| formula | symmetry | case | theory | remark | result |
|---|---|---|---|---|---|
| BiNbO4 | C2/c | (010) surface, 5.6 Å film | LDA | doubtful: it includes the strain energy of another functional's geometry | surface energy 1.13 J/m2 |
| CdZn5SeTe5 | No. 156 | neutral interstitial oxygen atom (O_i), 48-site supercell, all Δμ = 0 relative to the elemental phases | MACE-MPA-0 (machine-learned potential) | - | formation energy -0.33 eV |
| SrPdTe | No. 194 | neutral palladium vacancy (V_Pd), supercell size: 24 atoms | HSE06 | - | calculated widest gap near the Fermi level 0.753 eV; calculated gap between filled and empty levels 0.753 eV |
| copper peroxide | No. 166 | ultrathin sheet, layer count 4 | PBEsol+D3(BJ) | - | density of states within about 0.2 eV of the Fermi level 1.056 states/eV per atom |
| BaRhIrSn2 | No. 129 | (100)-oriented surface, film 9.2 angstroms in thickness | r2SCAN+SOC | - | density of states within about 0.2 eV of the Fermi level 0.599 states/eV per atom |
| Ti2HfCN2 | No. 164 | substitutional zirconium on the hafnium site (Zr_Hf), doped with 25% zirconium | r2SCAN | - | density of states within about 0.4 eV of the Fermi level 0.329 states/eV per atom |
| Hf3Ti3Ge2Si | No. 157 | neutral titanium vacancy (V_Ti), 27-site supercell, all Δμ = 0 relative to the elemental phases | r2SCAN+SOC | doubtful: it includes the strain energy of another functional's geometry | formation energy 3.23 eV |
| HfNi12Al3 | P4/mmm | Ag substituting for Ni (site 3 of 5), 8.33% Ag | r2SCAN | - | density of states within about 0.4 eV of the Fermi level 0.554 states/eV per atom; spin polarisation near the Fermi level -31.97 %; net spin moment of the cell 1.597 μB; largest spin moment on one atom 0.368 μB |
| Au7Ag2In2 | C2/m | neutral Ag-on-Au antisite (10-fold site), 33-atom cell, from the pure elements | r2SCAN | - | formation energy 0.26 eV |
| AuAl | No. 129 | (001)-oriented surface, film 21.0 angstroms in thickness | r2SCAN+D4 | - | density of states within about 0.2 eV of the Fermi level 0.242 states/eV per atom |
| tin arsenide | No. 194 | (10-10)-oriented surface, film 3.4 angstroms in thickness | HSE06 | - | calculated band gap 0.00 eV |
| Pb5SSe4 | I4/m | (110) surface, 13.6 Å film | HSE06 | - | calculated smallest direct gap 1.520 eV |
| CaS2O6 | No. 146 | - | SevenNet-l3i5+D3(BJ) (machine-learned potential) | - | formation energy -1.79 eV/atom |
| Sr2Ti2O5 | No. 123 | neutral strontium vacancy (V_Sr) (8-fold site), 36-site supercell, all Δμ = 0 relative to the elemental phases | PBEsol | - | formation energy 3.45 eV |
| CaYIr2Ga | No. 44 | (010)-oriented surface, film 8.6 angstroms in thickness | LDA | doubtful | density of states within about 0.2 eV of the Fermi level 0.500 states/eV per atom |
| In5GaP4As2 | No. 115 | - | DD-PBE0 | - | calculated widest gap near the Fermi level 0.709 eV; calculated gap between filled and empty levels 0.709 eV |
| HfVGa | No. 139 | substitutional tungsten on the vanadium site (W_V), 1-in-10 replacement | HSE06 | - | substitution energy 0.06 eV |
| Ti5Pt5Ge3Si2 | No. 8 | substitutional phosphorus on the silicon site (P_Si) (site 2 of 2), 1-in-6 replacement | HSE06 | - | calculated widest gap near the Fermi level 1.438 eV; calculated gap between filled and empty levels 0.000 eV |
| La2ZrO5 | No. 63 | neutral lanthanum vacancy (V_La), 32-site supercell, all Δμ = 0 relative to the elemental phases | SevenNet-0+D3(BJ) (machine-learned potential) | - | formation energy 11.85 eV |
| KHg4Bi3 | No. 123 | - | PBEsol | - | density of states within about 0.4 eV of the Fermi level 0.391 states/eV per atom |
| Bi3GaS3Te3 | No. 6 | - | r2SCAN50 | - | calculated band gap 2.96 eV |
| Mg3RhAl3Si2 | No. 189 | - | r2SCAN | doubtful | density of states within about 0.2 eV of the Fermi level 0.363 states/eV per atom |
| FePt2 | No. 141 | (001)-oriented surface, film 23.0 angstroms in thickness | r2SCAN | - | surface energy 2.37 J/m2 |
| V4GaGeC2 | No. 187 | (11-20)-oriented surface, film 7.3 angstroms in thickness | HSE06 | - | calculated band gap 0.00 eV |